Simulation summary

clean monoclinic ZrO2(-111) surface, surface Zr atom (bonded to 6 O, and to N of the adsorbate; 1.3 Å below the adsorbate-free surface's top heavy atom) beside intact adsorbed pyridine, coverage 0.75 × 10¹⁴ cm⁻² by r²SCAN+rVV10 => shortest Zr–O bond 2.08 angstrom, length of the longest zirconium–oxygen bond 2.23 angstrom, distance from surface Zr to the bonded N atom of the adsorbate 2.41 angstrom